r2SCAN ΔSCF run on 4H-silicon carbide, O-S pair (O_C–S_C), 4H polytype, charge 0, on the C site with 4 Si at 1.89 Å and the C site with 4 Si at 1.88 to 1.90 Å, atom: O with 2 Si at 1.62 to 1.67 Å, part of the defect (remark: such values missed their lab check) finished: O 1s XPS chemical shift vs. O on the C site (q = +2) = -3.44 eV, initial-state contribution to the O 1s core-level shift relative to substitutional O on the C site in charge state +2 = -3.95 eV, final-state contribution to the O 1s core-level shift relative to O on the C site in charge state +2 = 0.51 eV
r2SCAN on r2SCAN+rVV10 geometries run on Si(100)-(2×1), with one H on each dimer atom, Cl atom (bonded to Mo; Cl-Mo 2.27 Å) of intact adsorbed MoOCl4, coverage 0.85 per nm² (remark: partly dissociated, with a bond stretched by over 18%; at best metastable, as a reacted form is lower; a bond of the surface opens) finished: Bader atomic charge q(Cl) in the electronic ground state = -0.50 e, q_Bader(Cl) with the core hole (hole charge included) = 0.10 e, adsorbate's uptake of Bader electrons in response to core ionisation (overstates the charge transfer) = 0.16
RPBE//rev-vdW-DF2 run on the reaction Ru(chd)(CO)3* → Ru(chd)(CO)2* + CO* on Ru(10-15) precovered with 5.9 CO per nm², 1.69 nm² cell, chd: 1,3-cyclohexadiene (remark: any barrier to entering the layer is left out) finished: ETS − E(gas-phase reactant) = -0.35 eV
optB88-vdW//rev-vdW-DF2 run on AlH(CH3)2* → AlH(CH3)* + CH3* on Cl-precovered (6.6 nm⁻²) Al/Co-terminated CoAl(110), 0.91 nm² cell (remark: the same calculation in rev-vdW-DF2 missed its lab check on clean surfaces' barriers; a bond is so stretched that an adsorbate may be little more than its pieces; an adsorbed state may be short-lived; the barrier may be too high, as the path starts above the reactants' lowest state; further bonds break past the saddle) finished: activation energy of the reverse reaction from the separately adsorbed products = 0.63 eV
LC-ωPBE-D3(BJ)/SMD//B3LYP-D4 run on the aqueous oxidation of the Si-Ge bond of Si(GeH3)2(OH)-GeH3 (a cluster model of SiGe) by H2O2 with HCl, 3 further explicit waters, etchant at 1 mol/L, its parts already together, multistep oxidation (remark: this method missed its lab check; the change with temperature is unreliable; a structure keeps a stray imaginary mode; ωB97M-V's barriers for Ge and SiGe are far above those from measured etch rates) finished: decadic logarithm of the Eyring–Polanyi rate per bond in s⁻¹ at 80 °C with the pre-formed etchant complex at 1 mol dm⁻³ = -6.6
rev-vdW-DF2 run on HCOOH* → CHOH* + O* reaction on toluene-precovered (1.1 toluene/nm²) Mo(110), 1.75 nm² cell (remark: not checked against measurements) finished: energy of reaction with all species adsorbed separately = -1.03 eV
RPBE-D3(0) on r2SCAN+rVV10 geometries run on single Cl atom interacting with a perfect free-standing monolayer of 1H-MoS2 (remark: r2SCAN+rVV10 missed the one such barrier measured; bonds of the sheet break open; new bonds form within the sheet; the atom probably desorbs more easily than it passes; partly strain, at r2SCAN+rVV10's lattice constant) finished: barrier height for translocation through the sheet starting from where it lands = 8.05 eV
r2SCAN meta-GGA run on aluminum arsenide, O-O pair (O_As–O_As), charge +2, C2v symmetry, local vibrational mode: the 3rd highest of 10 found about its light atoms, shared by the defect's O and O (remark: further local modes may be missing) finished: vibrational frequency in the harmonic approximation = 471 cm-1, harmonic wavenumber for a supercell of 64 lattice sites with single-k-point sampling = 471 cm-1, ω_harm (¹⁸O substituted for ¹⁶O at both defect O atoms) = 453 cm-1
ωB97M-V on a saddle from the learned potential OrbMol-v2 run on gas-phase ligand exchange Rh(acac)(cod) + SiH2Cl2 → RhH(cod) + SiHCl2OC(CH3)(CHC(CH3)(O)), acac: acetylacetonate, cod: 1,5-cyclooctadiene (remark: not checked against measurements; DFT didn't confirm this saddle) finished: electronic energy of the singlet transition state relative to the separated reactants = 101.0 kJ mol⁻¹
HSE06 hybrid DFT run on a Ga dangling bond (backed by two As and one O) with Ge in place of the Ga near the interface of Al2O3 on cation-terminated In0.5Ga0.5As(001), 0.3 Å into the In0.5Ga0.5As from interface 2, the lower cation-terminated (001) face of In0.5Ga0.5As against Al2O3 (remark: one site in one model; the defect moves or rebonds away from this site; this method missed its lab check) finished: 73Ge isotropic hyperfine interaction at the main spin-bearing atom, charge state +1 = -419.0 MHz
LAK on r2SCAN geometries run on amorphous phase of In-Ga-Zn-O with 3:1:1 cation stoichiometry, O atom (bonded to 2 In and 2 Zn at 1.89 to 2.19 Å), defect-free, quenched sample 7 (remark: such values missed their lab check; a learned potential made the glass) finished: ¹⁷O QCC (C_Q) = -1.56 MHz
DFT (PBEsol) run on Ti substituting for Si at the coincidence interface of C54 TiSi2(001) with N-terminated wurtzite AlN(000-1), one antisite atom per 0.79 nm², matched at 4:9 surface cells, rotated by 0.1°, AlN strained by 2.5% and 1.9%, with a the shortest axis and c the longest (remark: the same calculation in r2SCAN missed its lab check; an idealized interface, with no sites tried inside the AlN; the conductor would break within itself first; the fracture surfaces are metastable) finished: Rice–Wang change in the work of separation per antisite atom on the TiSi2 fracture surface (negative if embrittling) = 0.41 eV
RPBE on rescaled rev-vdW-DF2 geometries run on interstitial H in the subsurface of ferromagnetic Ni(100), 1.8 H atoms/nm², most stable site up to 2.15 Å deep (remark: the same calculation in rev-vdW-DF2 missed its lab check on pure metals) finished: reaction energy ΔE for 1/2 H2(g) → absorbed H (ΔE < 0 exothermic) = 0.32 eV, energy relative to the H adatom = 0.66 eV
HSE06 hybrid DFT run on α-Al2O3 (R-3c), N on O's site next to Y on Al's site, charge 0, spin 1/2, about C1 symmetry, nucleus: O with 3 Al at 1.81 to 1.96 Å and 1 Y at 2.06 Å, 4.22 Å from the atom with the most spin finished: smallest-magnitude principal value of the ¹⁷O hyperfine tensor = -1.58 MHz, intermediate-magnitude principal value of the ¹⁷O hyperfine tensor = -1.66 MHz, largest-magnitude principal value of the ¹⁷O hyperfine tensor = -9.02 MHz, A_iso^core(¹⁷O) = 1.97 MHz
LAK on r2SCAN geometries run on amorphous phase of In-Ga-Zn-O with 2:1:2 cation stoichiometry, O atom (bonded to 1 In and 2 Ga; 2.70 Å from the defect) at an O vacancy (charge 0; the missing O was bonded to 2 Ga and 1 Zn; nearest metals Ga at 1.3 Å, Zn at 1.9 Å, Ga at 2.7 Å, Zn at 2.8 Å and In at 3.4 Å) (remark: such values missed their lab check; a learned potential made the glass; includes a lasting rearrangement of the glass) finished: ¹⁷O QCC (C_Q) = 5.55 MHz
optB88-vdW on rev-vdW-DF2 geometries run on bare Ta(110) surface, ordered monolayer of the phosphonic acid C12H11O3P (R-PO(OH)2 → RPO3H* + ½ H2, R = biphenyl-4-yl), 5.21 molecules per nm², 2 per cell (remark: this kind of calculation missed its lab check; such changes were mostly too negative; noisy by about 0.05 eV; a proton has passed between the heads, so the equation gives their average form) finished: work function shift relative to the uncoated surface = -2.74 eV
RPBE//r2SCAN+rVV10 run on α-cristobalite SiO2(101) with single silanols (one OH per surface Si) at 4.9 per nm², reaction O-SiH2(NHtBu)* + OH → O-SiH(NHtBu)(OH)* + H (ligand's substitution by a radical; following O-H* + SiH2(NHtBu)2 → O-SiH2(NHtBu)* + tBuNH2; the grafted Si is bonded to one O of the surface), 1.63 nm² cell (remark: not checked against measurements) finished: ΔE_rxn from the separated reactants to the separated products, at the most favourable site found = -1.55 eV
LAK on r2SCAN geometries run on amorphous InGaZnO4 generated with a cooling rate of 3 K/ps, In atom (bonded to 6 O; 3.49 Å from the defect) at an O vacancy holding one H (charge -1; as H on metal; the missing O was bonded to 3 Ga; nearest metals Ga at 1.7 Å, Ga at 2.0 Å, Ga at 2.2 Å, Ga at 3.0 Å and Zn at 3.3 Å) (remark: such values missed their lab check, which had only other elements; a learned potential made the glass; metals trap two of the electrons, and in HSE06 such forms are almost never as stable as charge +1) finished: nuclear quadrupole interaction constant C_Q(¹¹⁵In) = -164 MHz
rev-vdW-DF2 run on reaction Co(tmeda)Cl2* → Co(CH3N(CH3)CH2CHN(CH3)CH3)Cl2* + H* on Si-terminated CoSi2(111) precovered with 8.1 Cl per nm², 1.49 nm² cell, tmeda: tetramethylethylenediamine (remark: this method missed its lab check on clean surfaces' barriers; the barrier may be far too high, as the path may not begin at the reactant's lowest pose; the surface itself rearranges; the clean surface was searched harder than the layer; it binds differently on the clean surface; the clean surface's value is doubtful) finished: TS energy shift, covered minus clean surface, gas-referenced = 2.97 eV
harmonic transition-state theory on rev-vdW-DF2 run on elementary step SiH2Cl2* → SiH2Cl* + Cl* on the Si-terminated (10-12) surface of NbSi2 at a preadsorbed Si coverage of 13.7 nm⁻², 1.53 nm² cell (remark: this method missed its lab check on clean surfaces' barriers; the surface itself rearranges; the layer has a lower arrangement that the search missed) finished: 300 °C reverse rate constant per site at unit coverages, log10(k/s⁻¹) = -1.3
r2SCAN with HSE06 band edges run on silicon carbodiimide nitride (Aea2), Ar interstitial (Ar_i), in the growth that favours it most, with chemical potentials relative to the elements of 0 eV for Ar (remark: a lower state may be missing; not checked against measurements) finished: defect formation energy at the valence band maximum (q = 0) = 1.07 eV, defect formation energy at the valence band maximum (q = -1) = 6.44 eV, defect formation energy at the valence band maximum (q = -2) = 10.44 eV, defect formation energy at the valence band maximum (q = -3) = 16.57 eV, ΔHf (EF = E_VBM + Eg/2) = 1.07 eV
r2SCAN meta-GGA run on amorphous In-Zn-O with In:Zn = 1:1, O atom (bonded to 1 In and 3 Zn; 3.37 Å from the defect) at interstitial H (charge +1; as a hydroxyl; nearest metals Zn at 2.5 Å, In at 2.6 Å, In at 2.6 Å, In at 2.7 Å and In at 3.1 Å) (remark: not checked against measurements; a learned potential made the glass; includes a lasting rearrangement of the glass; without the cell's charged background, about 0.2 eV higher per unit of positive charge; with the core hole its sign may differ) finished: ΔEB(O 1s, initial state) with respect to the pristine-film O average = 0.11 eV, initial-state O 1s core-level binding energy shift relative to the same atom in the defect-free structure = -0.09 eV
HSE06 ΔSCF on r2SCAN+rVV10 geometries run on bare (0001)-oriented β-Si3N4 surface, surface N atom (bonded to 2 Si, and to C and Mo of the adsorbate; 0.3 Å below the adsorbate-free surface's top heavy atom) beside reacted Mo(CO)6 (split into C5MoO5 (on N and Si) and CO (on N and Si)), coverage 0.67 per nm² (remark: its lab check passed, but had no case like this; the surface is metastable, as it has a lower form; other products may be lower) finished: EB(N 1s) (adsorbate-free surface E_vac = 0, calibrated to one experimental line) = 404.23 eV, ΔBE(N 1s) vs. the substrate peak = 1.57 eV
HISS run on hexagonal lanthana (P-3m1), Sc-for-La substitution (Sc_La), net spin 1 μB at charge +1 and 0 μB at charge 0 (remark: such values missed their lab check) finished: structural relaxation energy of the q = +1 state from the atomic positions of the q = 0 state = 1.10 eV, electron–phonon coupling strength (Huang–Rhys factor) in charge state +1, from the geometry of charge state 0 = 39, effective vibrational energy ħΩ of the charge +1 state along the +1/0 configuration coordinate = 24 meV, structural relaxation energy of the q = 0 state from the atomic positions of the q = +1 state = 1.19 eV, electron–phonon coupling strength (Huang–Rhys factor) in charge state 0, from the geometry of charge state +1 = 40, effective vibrational energy ħΩ of the charge 0 state along the +1/0 configuration coordinate = 25 meV